Simulation summary

Hf2Ir2Co2InGa in P-4m2, P-4m2 order with 100% unlike pairs
functional: DFT-r2SCAN
electronic density of states near the Fermi level (within about 0.4 eV): 0.278 states/eV per atom
degree of spin polarisation around E$_{F}$: 74.74 %
maximum spin magnetic moment on a single atom: 1.284 Bohr magnetons

K2TiBr4I2 in C2/m, no. 12
functional: DFT (LDA)
V/N: 30 Å3/atom

CIN in R3m, at 2 GPa
functional: HSE06+D3
calculated smallest direct gap: 5.608 eV
hole effective mass m$_{h}$* harmonically averaged over directions: 2.074 m₀

In$_{2}$Ca$_{3}$O$_{6}$ in I4/mmm, at 3 GPa
functional: r2SCAN-L
median ħω of optical transitions: 7.360 eV

PtTi$_{3}$Si$_{4}$ in Pm, -0.75% uniaxial strain along [001]
functional: DFT-r2SCAN
electronic density of states near the Fermi level (within about 0.2 eV): 0.564 states/eV per atom
strain-induced change in total energy: 0.285 meV atom⁻¹
uniaxial stress σ (positive in tension): -0.643 GPa

SnS$_{2}$ in R-3m, +1.5% biaxial strain in the (10-10) plane, other dimensions held
functional: r2SCAN+D3(BJ)
remark: doubtful
hole effective mass m$_{h}$* harmonically averaged over directions: 1.405 m₀

NiPd$_{2}$Fe in P2/m
functional: DFT-PBEsol
net magnetic moment μ: 1.1 Bohr magnetons per atom

Mg2Hg2S3Se in R-3m
functional: DFT-r2SCAN
electronic density of states near the Fermi level (within about 0.2 eV): 0.150 states/eV per atom